We ran r2SCAN+rVV10 on a single Rh adatom on Si(111), with one CH3 on each top Si atom (unreacted with the surface) (remark: this method missed its lab check; may include a change of the surface itself; an atom lies within the surface) and found that its adsorption energy relative to the isolated gas-phase atom (positive = exothermic) is 4.70 eV.
We ran rev-vdW-DF2 on a single Au adatom on monolayer MoS2 (unreacted with the surface) (remark: the same calculation in r2SCAN+rVV10 missed its lab check) and found that its adsorption energy relative to the isolated gas-phase atom (positive = exothermic) is 0.90 eV.
We ran HSE06+D3(BJ)//r2SCAN+rVV10 on a single Ir adatom on bare wurtzite ZnO(10-10) (unreacted on the surface) (remark: the same calculation in r2SCAN+rVV10 missed its lab check; rests on an intact structure that is metastable against reacting with the surface) and found that its adsorption energy relative to the isolated gas-phase atom (positive = exothermic) is 2.50 eV.
We ran rev-vdW-DF2 on Ag_1 on bare monoclinic HfO$_{2}$($\bar{1}$11) (unreacted on the surface) (remark: the same calculation in r2SCAN+rVV10 missed its lab check) and found that its adsorption energy relative to the isolated gas-phase atom (positive = exothermic) is 0.69 eV.
We ran GGA-PBEsol on a single Ir adatom on α-cristobalite SiO2(101) with 4.9 single silanols per nm² (unreacted on the surface) (remark: the same calculation in r2SCAN+rVV10 missed its lab check; may include a change of the surface itself; rests on an intact structure that is metastable against reacting with the surface) and found that its adsorption energy relative to the isolated gas-phase atom (positive = exothermic) is 2.11 eV.
When Sn/TiN(100) (single adatom, bare surface) (unreacted on the surface) is calculated with RPBE (remark: the same calculation in r2SCAN+rVV10 missed its lab check), the adsorption energy relative to the isolated gas-phase atom (positive = exothermic) is 2.10 eV.
We ran r2SCAN+rVV10 on an isolated Cu adatom on clean Ta-terminated θ-TaN(0001) (unreacted on the surface) (remark: this method missed its lab check; the program warned about an electronic state; the slab's magnetism may be an artefact) and found that its adsorption energy relative to the isolated gas-phase atom (positive = exothermic) is 4.17 eV.
When a single W adatom on bare WC(0001), ending in W (unreacted with the surface) is calculated with GGA-PBEsol (remark: the same calculation in r2SCAN+rVV10 missed its lab check), the adsorption energy relative to the isolated gas-phase atom (positive = exothermic) is 6.94 eV.
When a single In adatom on hydroxylated α-Al2O3(0001), with 15.3 bridging OH per nm² (unreacted with the surface) is calculated with rev-vdW-DF2 (remark: the same calculation in r2SCAN+rVV10 missed its lab check), the adsorption energy relative to the isolated gas-phase atom (positive = exothermic) is 0.88 eV.
When a single Ir adatom on bare InP(110) (including any reaction with the surface) is calculated with rev-vdW-DF2 (remark: the same calculation in r2SCAN+rVV10 missed its lab check; an atom lies within the surface; it reacts with the surface, and a lower structure may well be missing), the adsorption energy relative to the isolated gas-phase atom (positive = exothermic) is 5.53 eV.